Simulation summary

m-tantalum trisulfide; r2SCAN+rVV10; net magnetic moment μ 0.00 Bohr magnetons per atom
HoMnAl intermetallic [Imma, orthorhombic]; r2SCAN meta-GGA; formation energy per atom -0.39 eV per atom